DFT results

| Formula | Symmetry | Theory | Maximum on-site magnetic moment [μ_B] | μ_0M_s [T] | abs(P(EF)) [%] | Ferromagnetic stabilization energy relative to the lowest competing magnetic order [meV per magnetic atom] |
|---|---|---|---|---|---|---|
| NpHg₂Cd₂ | #12 | r²SCAN | 3.94 | 0.00 | 0.0 | -7 |